Computed values

Crystal & Space group & Functional & Relative energy E$_{rel}$ (reference: P$\bar{6}$m2 ordering) [meV per atom] \\
\hline
WSSe & P3m1, #156 & GFN1-xTB (tight binding) & 3.382 \\